Computed values

H6K2PbSn [P4/mmm]
functional: DFT-PBEsol
mean atomic volume: 17 Å³/atom

K2PbAs2 [Ibam]
functional: DFT-PBE
ΔHf: -0.3 eV atom⁻¹

Cd4HgSe5 [Imm2]
functional: DFT-PBEsol
remark: without LO-TO splitting
ω_max(Γ): 191 cm-1

MoReTe4 [P-6m2], pressure: 4.5 GPa
functional: PBE+D3(BJ)
dilatation ΔV/V: -8.655 %

MoO12Te3 [R-3], -0.5% (0001) biaxial strain
functional: DFT-PBE
unit cell dimension a: 10.44 Å
lattice parameter c: 6.449 Å
crystal density: 5.495 g/cm3
⟨dNN⟩: 1.924 Å
distance from molybdenum to the closest atom in its first coordination shell: 1.905 Å
longest Mo–X distance (X = first-shell neighbor): 1.905 Å

1T-PtSe2 [P-3m1], +1% (0001) biaxial strain
functional: DFT-PBE
calculated bandgap: 0.0 eV
expt.: PtSe2 (1T, P-3m1): band gap = 0.62 eV (film, bilayer, scanning tunneling spectroscopy)

BiAl3O6 [Cm]
functional: r²SCAN+D4
remark: doubtful: it includes the strain energy of another functional's geometry
ΔHf: -2.7 eV atom⁻¹

GeO4Sn [P2_1/c], +1.5% (100) biaxial strain
functional: DFT-PBE
strain energy: 4.036 meV per atom
direction-averaged in-plane stress σip (positive for tension): 4.072 GPa

Ag2GaInTe4 [Fmm2]
functional: DFT (LDA)
mean atomic volume: 30 Å³/atom

BrSbZn2 [P3m1], cell parameters taken from Zn2AsBr
functional: rev-vdW-DF2
remark: doubtful
average vF: 4.721 10⁵ m/s

PdSi4TiZr2 [Pm]
functional: DFT-PBEsol
mean atomic volume: 16 Å³/atom

CdPbS4Sn2 [C2/m]
functional: DFT (LDA)
mean atomic volume: 23 Å³/atom